## c-boron monoarsenide, Li in an interstitial position, in the lowest-energy configuration along its migration path
DFT (r2SCAN) results
remark: not checked against measurements
isotropic elastic dipole in charge state +1 with the Fermi level at the VBM (positive for lattice expansion): 6.7 eV

## gallium monoarsenide (GaAs), Pb on the Ga site
hybrid DFT (HSE06) results
d$_{min}$(Pb–As), q = +1: 2.63 Å
Δr(Pb) from the lattice site, q = +1: 0.08 Å
d$_{min}$(Pb–As), q = 0: 2.69 Å
Δr(Pb) from the lattice site, q = 0: 0.05 Å

## Si-rich a-SiN:H with 13 at.% H (Si$_{52}$N$_{56}$H$_{16}$ model), reaction Si-H + HF → Si-F + H2 of one molecule with one Si-H bond, at one 1.48 Å bond picked as typical, with the attacked Si bonded to 1 H, 2 N and 1 Si, and the leaving H to 1 Si, at the transition state
r²SCAN+rVV10 results
remark: the glass is a bond-switching model
Bader charge on Si at the site of attack: 1.89 e
q$_{Bader}$(leaving H): -0.54 e
AIM charge on the fluorine atom from the reactant molecule: -0.77 e
Bader charge on the transferred H atom: 0.46 e

## a Ge dangling bond (backed by three Ge) near the interface of HfO2 on Ge(001), 0.7 Å into the Ge from interface 2, the lower (001) face of Ge against HfO2, total charge +1, reaction: Ge-H + H in a bond of the channel → bare Ge + H2
HISS results
remark: one path at one site in one model; an end point may not be fully relaxed; may include a change elsewhere in the stack; the reactants have a lower arrangement; not checked against measurements
energy of the reaction's starting structure, taking an isolated uncharged dangling bond plus free H$_{2}$ plus a hole at the germanium valence-band top as zero: -0.11 eV

## wolfram (W) (space group #229), vacancy-trapped boron
DFT (r2SCAN) results
remark: not checked against measurements
log10 of the vacancy-to-host-atom ratio at which half of the boron is trapped at 100 °C: -40.8
log10 of the vacancy-to-host-atom ratio at which half of the boron is trapped at 400 °C: -23.1
log10 of the vacancy-to-host-atom ratio at which half of the boron is trapped at 800 °C: -14.9

## m-ZrO$_{2}$ ($\bar{1}$11) slab in vacuum (P21/c, 5 cation layers), adsorbate density 2 H$_{2}$O/44 Å² on each face
LDA on r²SCAN+rVV10 geometries results
remark: not checked against measurements
E − E$_{ref}$ (ref.: bulk monoclinic P21/c with isolated H$_{2}$O at 0 K): 32.1 meV per cation

## step with initial state cyclo[CCCH(O)CHCHCH]* and final state CCHCHCHCH(C)O* on Ru (10$\bar{1}$5)
harmonic transition-state theory on rev-vdW-DF2 results
remark: this method missed its lab check on barriers
log10 k$_{f}$(200 °C) in s⁻¹: 6.3
log10 k$_{f}$(300 °C) in s⁻¹: 7.5
log10 k$_{f}$(400 °C) in s⁻¹: 8.3
log₁₀ of the backward rate constant k$_{b}$ (s⁻¹) at 300 °C: 3.7

## Cl/Si(100)-(2×1) at one Cl per dimer atom, reaction HfCl4 → HfCl4 (which only trades Cl with the surface, and is left with no bond to it), 1.18 nm² supercell, gas pressure 10 Pa
transition-state theory on rev-vdW-DF2//r²SCAN+rVV10 results
remark: this method missed its lab check on sticking probabilities
Arrhenius activation energy referenced to the adsorbed state at 250 °C: 0.81 eV
log10 of the forward rate constant from the adsorbed state (s⁻¹) at 250 °C: 3.5
base-10 logarithm of the per-site forward rate in s⁻¹ at 250 °C, assuming no reverse reaction: -6.8